Calculated properties

compound; space group; system; theory; remark; result
WMoGe₄; Cmmm, No. 65; (010) surface, thickness t = 8.2 Å; HSE06; doubtful: it includes the strain energy of another functional's geometry; E_surf 1.79 J/m2
In₆Bi₂SbSe₃; C2/m, No. 12; -; LDA; doubtful: the cell and its end members may not have kept one structure; enthalpy of mixing ΔH_mix from the P4/mmm end members In₂SbSe and In₂BiSe -0.026 meV per atom